r²SCAN predicts that the (111) surface of Li2AgPb (F-43m) (ending in half a plane of Li over Li and Pb) has an E_vac − EF of 2.97 eV.
r²SCAN+rVV10 predicts that the (210) surface plane of pyrite-type MnTe₂ (Mn-terminated, with Te beneath) has an E_vac − EF of 5.24 eV.
r²SCAN gives the (100) surface of W3Mo (Fm-3m) (ending in half a plane of WMo over 2 W) an E_vac − EF of 3.82 eV.
r²SCAN gives the (011̄5) surface plane of Sc₈CN₃ (R3̄m) (terminated by 2 Sc, with 2 N beneath) an E_vac − EF of 3.30 eV.
r²SCAN predicts that the (101) surface of Fe2Al3 (I4/mmm) (ending in half a plane of Al over Al and Fe) has an E_vac − EF of 4.10 eV.
r²SCAN gives the (001) surface of Y3Mg2Ir2PtZn (Amm2) (ending in Zn over 2 Y) an E_vac − EF of 2.95 eV.
r²SCAN predicts that the (110) surface plane of ordered Ta₀.₇₅Nb₀.₂₅C (Cmmm) (terminated by half a layer of TaNb, with 2 C beneath) has an E_vac − EF of 3.62 eV.
r²SCAN predicts that the (111) surface plane of BaPtP (P2₁3) (Ba-terminated, with Pt beneath) has an E_vac − EF of 2.75 eV.
r²SCAN+rVV10 predicts that the (110) surface plane of TaTe₄ (P4/mcc) (Te-terminated, with Te and Ta beneath) has an E_vac − EF of 3.97 eV.
r²SCAN predicts that the (111) surface plane of D03 LaMg₃ (terminated by half a layer of Mg, with Mg and Mg beneath) has an E_vac − EF of 3.15 eV.
r²SCAN+rVV10 predicts that the (101̄1) surface plane of Sc₂BiSb (P6₃/mmc) (Sc-terminated, with Sb beneath) has an E_vac − EF of 3.03 eV.
r²SCAN predicts that the (100) surface plane of CuNiF₅ (P1̄) (F-terminated, with F and CuNi beneath) (remark: The work function lies outside the usual range, so it may be wrong) has an E_vac − EF of 6.87 eV.
r²SCAN gives the (100) surface plane of cubic Laves phase TmAl₂ (Tm-terminated, with 2 Al beneath) an E_vac − EF of 3.06 eV.
r²SCAN predicts that the (0001) surface plane of CaMg₂Ag₂Sn₂ (R3̄m) (Ca-terminated, with Sn beneath) has an E_vac − EF of 2.61 eV.
r²SCAN predicts that the (100) surface of ZrTi3Cu2 (P4mm) (ending in Ti2Cu over ZrTiCu) has an E_vac − EF of 3.62 eV.
r²SCAN gives the (110) surface of Ca4Ir (I41/amd) (ending in 2 Ca over Ir) an E_vac − EF of 2.73 eV.
r²SCAN gives the (100) surface plane of HfZr₃N (Pmn2₁) (HfZrN-terminated, with 2 Zr beneath) an E_vac − EF of 3.11 eV.
r²SCAN predicts that the (111) surface plane of B20 PdGa (terminated by half a layer of Ga, with Pd beneath) has an E_vac − EF of 4.39 eV.
r²SCAN gives the (011) surface of Mo2CoB2 (Immm) (ending in half a plane of Co over MoB) an E_vac − EF of 4.39 eV.
r²SCAN gives the (101) surface plane of Ba₂PdGa₁₀ (I4/mmm) (Ba-terminated, with Ga and Ga beneath) an E_vac − EF of 3.04 eV.
r²SCAN gives the (111) surface plane of Heusler Co₂HfAl (Hf-terminated, with Co beneath) an E_vac − EF of 2.90 eV.
r²SCAN predicts that the (10-11) surface of PdTe (R3m) (ending in Te over Pd) has an E_vac − EF of 4.90 eV.
r²SCAN+rVV10 gives the (101) surface plane of La₄AsS₃ (I4/mmm) (LaS-terminated, with LaAs beneath) an E_vac − EF of 2.25 eV.
r²SCAN gives the (103) surface plane of BaOs₂P₂ (I4/mmm) (Os-terminated, with P beneath) an E_vac − EF of 3.93 eV.
r²SCAN gives the (101̄0) surface plane of V₃S₄ (P6₃/m) (terminated by half a layer of S, with V beneath) an E_vac − EF of 5.25 eV.
r²SCAN+rVV10 gives the (10-1) surface of La4PTe2S (P2/m) (ending in La over TeS) an E_vac − EF of 2.46 eV.
r²SCAN gives the (001) surface plane of CaCrNiAs₂ (I4̄m2) (terminated by half a layer of Ca, with As beneath) an E_vac − EF of 2.10 eV.
r²SCAN predicts that the (001) surface plane of Ti₂VIn (P4/mmm) (Ti-terminated, with V beneath) has an E_vac − EF of 3.49 eV.
r²SCAN gives the (001) surface plane of Ba₂Cu₃AuSb₄ (P4̄m2) (Cu-terminated, with 2 Sb beneath) an E_vac − EF of 4.33 eV.
r²SCAN gives the (100) surface plane of Y₂Al (Pnma) (Y-terminated, with Y and Al beneath) an E_vac − EF of 2.80 eV.
r²SCAN predicts that the (101) surface of NdZn2 (Imma) (ending in 2 Zn over 2 Zn) has an E_vac − EF of 3.79 eV.
r²SCAN gives the (011) surface of Sc6Pd5Ge (Immm) (ending in Sc over Ge) an E_vac − EF of 3.30 eV.